Computed values

[DFT (r2SCAN)] monoclinic TlAu(IO3)4 (space group C2): ΔE(VB1–VB2) = 0.41 eV
[DFT (r2SCAN)] triclinic SrAg(HF2)F4 (space group P-1): ΔE(VB1–VB2) = 0.12 eV
[DFT (r2SCAN)] tetragonal actinium bismuth vanadium oxide (AcBiV2O8) (space group I-4m2): ΔE(VB1–VB2) = 0.00 eV
[DFT (r2SCAN)] monoclinic barium hexahydroxostannate (space group P21/c): ΔE(VB1–VB2) = 0.00 eV
[DFT (r2SCAN)] monoclinic magnesium cadmium sulfide (Mg5CdS6) (space group C2/m): ΔE(VB1–VB2) = 0.41 eV
[r2SCAN+rVV10] trigonal Ac2TeS2 (space group P-3m1): ΔE(VB1–VB2) = 0.22 eV
[DFT (r2SCAN)] orthorhombic cesium sodium lithium hydride (CsNaLiH3) (space group Cmcm): ΔE(VB1–VB2) = 1.34 eV
[DFT (r2SCAN)] monoclinic niobium dioxyfluoride (space group Cc): ΔE(VB1–VB2) = 0.01 eV
[DFT (r2SCAN)] Cd2P6O17 (space group P21/c): ΔE(VB1–VB2) = 0.00 eV
[r2SCAN+rVV10] monoclinic cesium lanthanum actinium sulfide (Cs3LaAc2S6) (space group C2/m): ΔE(VB1–VB2) = 0.00 eV
[r2SCAN+rVV10] C13H13N3OS (space group P21): ΔE(VB1–VB2) = 0.04 eV
[DFT (r2SCAN)] orthorhombic barium yttrium magnesium oxide (BaY2MgO5) (space group Immm): ΔE(VB1–VB2) = 0.00 eV
[DFT (r2SCAN)] orthorhombic Na3O(OH) (space group Ima2): ΔE(VB1–VB2) = 0.00 eV
[DFT (r2SCAN)] trigonal terbium thulium silver oxide (TbTmAg2O4) (space group P-3m1): ΔE(VB1–VB2) = 0.00 eV
[DFT (r2SCAN)] monoclinic calcium hafnium titanium oxide (Ca2HfTiO6) (space group P21/c): ΔE(VB1–VB2) = 0.00 eV
[DFT (r2SCAN)] trigonal RbNaSO4 (space group P31c): ΔE(VB1–VB2) = 0.00 eV
[r2SCAN+rVV10] C11H14N2O (space group C2/c): ΔE(VB1–VB2) = 0.00 eV
[r2SCAN+rVV10] C13H11Cl2N (space group P-1): ΔE(VB1–VB2) = 0.07 eV
[r2SCAN+rVV10] SrCl2·6H2O (space group P321): ΔE(VB1–VB2) = 0.00 eV
[DFT (r2SCAN)] trigonal sodium zirconium oxide (Na4Zr5O12) (space group P-3m1): ΔE(VB1–VB2) = 0.16 eV
[r2SCAN+rVV10] La5C2Br9 (space group Pnma): ΔE(VB1–VB2) = 0.00 eV
[DFT (r2SCAN)] monoclinic potassium tin fluoride (K2SnF8) (space group C2/m): ΔE(VB1–VB2) = 0.00 eV
[r2SCAN+rVV10] NaHAt (space group P-1): ΔE(VB1–VB2) = 0.09 eV
[DFT (r2SCAN)] rhombohedral RaSn(BO3)2 (space group R-3): ΔE(VB1–VB2) = 0.10 eV
[DFT (r2SCAN)] orthorhombic magnesium hafnate (space group Pnma): ΔE(VB1–VB2) = 0.14 eV
[r2SCAN+rVV10] orthorhombic strontium samarium copper selenide (SrSmCuSe3) (space group Cmcm): ΔE(VB1–VB2) = 0.00 eV
[DFT (r2SCAN)] trigonal sodium thallium zinc fluoride (NaTlZnF6) (space group P-31c): ΔE(VB1–VB2) = 0.00 eV
[r2SCAN+rVV10] monoclinic rubidium lithium cadmium chloride (RbLiCdCl4) (space group P21/m): ΔE(VB1–VB2) = 0.02 eV
[r2SCAN+rVV10] tetragonal cesium rubidium mercury bromide (Cs2RbHg2Br7) (space group I4/mmm): ΔE(VB1–VB2) = 0.00 eV
[DFT (r2SCAN)] orthorhombic calcium orthogermanate (space group Fddd): ΔE(VB1–VB2) = 0.12 eV
[r2SCAN+rVV10] monoclinic potassium thallium gallium iodide (KTl2GaI4) (space group P2/m): ΔE(VB1–VB2) = 1.02 eV
[DFT (r2SCAN)] trigonal potassium aluminum chromium oxide (KAlCr2O8) (space group P-3m1): ΔE(VB1–VB2) = 0.14 eV